## hydroxylated w-ZnO(0001) with a bridging OH coverage of 5.6 nm⁻², C atom (in C5H14NOSn; bonded to 3 H and C; one of 2 alike) of the adsorbed product of the step O-Sn(iPr)(NMe2)2* + H2O → O-Sn(iPr)(NMe2)(OH)* + HNMe2 (earlier: Sn(iPr)(NMe2)3 binds at O-H and loses NMe2 as HNMe2), adsorbate coverage of 0.92 per nm²
PBEsol ΔSCF on r²SCAN+rVV10 geometries results
remark: not checked against measurements; the slab has an unscreened polarization field; the product may have lower forms
core-level C 1s binding-energy shift (relative to C bonded to 3 H and C in gaseous Sn(iPr)(NMe2)3): -2.15 eV

## β-gallia (space group C2/m), C–Hf complex (C_{O}–Hf_{Ga}), most stable configuration of each charge state
HSE06 results
remark: the pair may not be bound; its two charges lie on unlike sites or axes; not checked against measurements
ε(+1/-1) − E_VBM at ΔV/V = -1.5% (hydrostatic): 3.269 eV
ε(+1/-1) − E_VBM at ΔV/V = +1.5% (hydrostatic): 3.169 eV
(+1/-1) charge transition level above the VBM at -2% biaxial strain in the (001) plane: 3.140 eV
(+1/-1) charge transition level above the VBM at +2% biaxial strain in the (001) plane: 3.182 eV
thermodynamic transition level ε(+1/-1) relative to the valence band maximum, uniaxial stress along [100] giving -1% strain: 3.187 eV
thermodynamic transition level ε(+1/-1) relative to the valence band maximum, uniaxial stress along [100] giving +1% strain: 3.247 eV

## atomic nitrogen adsorbed on rhodium (111) with PF3 preadsorbed at 3.0 per nm², 1.01 nm² of surface per periodic cell
rev-vdW-DF2 results
net charge of the adsorbed species by Bader analysis: -0.67 e
work function change upon adsorption, ΔΦ: 0.02 eV
highest harmonic wavenumber of the adsorbate: 524 cm^-1

## GaAs (gallium monoarsenide), B–H complex (B_{Ga}–H_{i}), charge 0, spin 1/2, about C3v symmetry, nucleus: As with 4 Ga at 2.44 to 2.46 Å, 3.74 Å from the atom with the most spin, mean of 3 alike
DD-PBE0 on HSE06 geometries results
quadrupole coupling constant e²qQ/h of ⁷⁵As: -3.38 MHz
Voronoi atomic spin population ρ: 0.029 electrons